Simulation summary

copper alloyed with 0.105% boron and having 120 nm grains with Σ5(310) boundaries; VASP (PBEsol) with Borisov's relation; solute left in the grains 0.011 at%; segregation energy -1.49 eV